Calculated properties

Si$_2$Cl$_6$ adsorbed on hydroxylated m-HfO$_2$($\bar{1}$11), 2.3 terminal + 2.3 bridging OH nm⁻², coverage 0.76 per nm², intact by r²SCAN+rVV10 (remark: partly dissociated, with a bond stretched by over 18%; at best metastable, as a reacted form is lower in r2SCAN+rVV10) → energy cost of deforming the surface to its adsorbed geometry 3.30 eV, ΔE$_{def}$ of the adsorbate 4.04 eV, adsorbate-surface interaction energy relative to the deformed fragments -9.31 eV, adsorption energy contribution from nonlocal vdW correlation -0.74 eV